Calculated properties

[LAK] Cd3SSe5Sn3 (P3m1, trigonal) (remark: doubtful: it includes the strain energy of another functional's geometry): formation energy from the elements = -0.5 eV atom⁻¹
[LDA] MoC (P3m1): formation energy from the elements = 0.2 eV atom⁻¹ [experiment: MoC (simple hexagonal, P-6m2): formation enthalpy = -8.4 kJ/mol (298 K)]
[r2SCAN] Co2NiPd (P4/mmm, tetragonal) (remark: doubtful: it includes the strain energy of another functional's geometry): formation energy from the elements = 0.1 eV atom⁻¹
[PBE] YSc4AlN6 (C2): formation energy from the elements = -1.6 eV atom⁻¹
[PBE+U] LiNaNi2O4 (Imma, orthorhombic): formation energy from the elements = -1.4 eV atom⁻¹
[LDA] GeO2Sn (P4mm, tetragonal) (remark: doubtful: it includes the strain energy of another functional's geometry): formation energy from the elements = -1.4 eV atom⁻¹
[MACE-MPA-0 (machine-learned potential)] FeCo2Ni (P4/mmm): formation energy from the elements = 0.0 eV atom⁻¹
[PBEsol] Cd5SSe5Zn (Pm, monoclinic) (remark: doubtful: it includes the strain energy of another functional's geometry): formation energy from the elements = -0.6 eV atom⁻¹
[rev-vdW-DF2] TiW2S3Se3 (P3m1): formation energy from the elements = -0.8 eV atom⁻¹
[PBE] Cr2NiSe4 (Fd-3m, cubic) (remark: doubtful): formation energy from the elements = -0.5 eV atom⁻¹
[MACE-MPA-0 (machine-learned potential)] S5SeSn6 (P-3m1, trigonal): formation energy from the elements = -0.4 eV atom⁻¹
[PBEsol+D3(BJ)] HgZn5S6 (Pm) (remark: doubtful: it includes the strain energy of another functional's geometry): formation energy from the elements = -0.8 eV atom⁻¹
[PBE] MgCdGa4O8 (F-43m): formation energy from the elements = -1.9 eV atom⁻¹
[PBEsol] cubic CsF3Mn (Pm-3m, cubic): formation energy from the elements = -2.5 eV atom⁻¹
[SCAN] GaAl2PAs2 (Imm2) (remark: doubtful: it includes the strain energy of another functional's geometry): formation energy from the elements = -0.6 eV atom⁻¹
[PBEsol] Te5Tl2 (I4/m, tetragonal): formation energy from the elements = 0.0 eV atom⁻¹